Simulation summary

optB86b-vdW run on ordered TaTe0.5Se0.5 in P-6m2 finished: net magnetization = 0.00 Bohr magnetons per atom
DFT-r2SCAN run on Y2N in I4_1/amd finished: net magnetization = 0.31 Bohr magnetons per atom
DFT-r2SCAN run on Lu2Au2Sn in P4/mbm finished: net magnetization = 0.00 Bohr magnetons per atom
DFT-r2SCAN run on ScZrZn2 in Fm-3m (remark: the magnetic order is undecided) finished: net magnetization = 0.00 Bohr magnetons per atom
DFT-r2SCAN run on CuP2 (copper diphosphide) in P2_1/c finished: net magnetization = 0.00 Bohr magnetons per atom
DFT-HSE06 run on KBiOSe in P4/nmm finished: net magnetization = 0.00 Bohr magnetons per atom
DFT-r2SCAN run on CdSiSe3 in I-42d finished: net magnetization = 0.00 Bohr magnetons per atom
r²SCAN+rVV10 run on AsS in Ccc2 finished: net magnetization = 0.00 Bohr magnetons per atom
DFT-r2SCAN run on BaTi4S8 in R-3m (remark: the magnetic order is undecided) finished: net magnetization = 0.04 Bohr magnetons per atom
DFT-r2SCAN run on Heusler Ru2NbGa finished: net magnetization = 0.00 Bohr magnetons per atom
DFT-r2SCAN run on ThOS (thorium oxide sulfide) in R-3m finished: net magnetization = 0.00 Bohr magnetons per atom
r²SCAN+rVV10 run on LiSr2AgSb2 in P-6m2 finished: net magnetization = 0.00 Bohr magnetons per atom
DFT-r2SCAN run on LuAlTeO6 in P312 finished: net magnetization = 0.00 Bohr magnetons per atom
DFT-r2SCAN run on Au3TlSi in Amm2 finished: net magnetization = 0.00 Bohr magnetons per atom
DFT-r2SCAN run on Y6MoO12 in R-3 finished: net magnetization = 0.00 Bohr magnetons per atom
DFT-r2SCAN run on TiPN3 in Pc finished: net magnetization = 0.00 Bohr magnetons per atom